Ba3BiN (R3m), element: Ba
functional: PBEsol, harmonic
lowest zone-centre optic phonon frequency in PBEsol (negative values denote imaginary modes): 35 1/cm
ω_max(Γ) (PBEsol, no NAC): 224 1/cm
PBEsol-calculated frequency of the lowest-lying cell-doubling phonon (negative for an unstable mode): 18 1/cm
PBEsol frequency of the most unstable phonon mode (negative, or 0 if no mode is unstable): 0 1/cm
maximum phonon frequency (PBEsol): 381 1/cm
PBEsol mean phonon frequency ⟨ω⟩: 111 1/cm

B2 indium monotelluride
functional: r²SCAN+rVV10
volumetric mass density: 7.17 g/cc
energy above the convex hull of competing phases: 322 meV/atom
cohesive energy: 2.69 eV per atom
DOS(EF): 0.58 per eV per atom
observed: InTe (tetragonal, I4/mcm): density = 6.29 g/cm³

hexagonal YRh6Si3P (P-6m2)
functional: r²SCAN
volumetric mass density: 8.67 g/cc
energy above the convex hull of competing phases: 19 meV/atom
cohesive energy: 5.95 eV per atom
DOS(EF): 0.28 per eV per atom

Fe2P-type Pt2Ge
functional: r²SCAN
formation enthalpy: -0.36 eV per atom

hexagonal CaPd2Zn3 (P6/mmm)
functional: PBEsol
ρ(300 K) for 8 nm × 8 nm wire: 14.0 uOhm cm

orthorhombic lutetium orthophosphate (Cmcm)
functional: r²SCAN
calculated smallest direct gap: 5.59 eV
observed: LuPO4 (I41/amd): band gap = 8.27 eV (approximate value)

trigonal Bi4SnS7 (P-3m1)
functional: r²SCAN+rVV10
formation enthalpy: -0.42 eV per atom

orthorhombic Al3AsSe2S (Amm2)
functional: HSE06
calculated Eg: 2.85 eV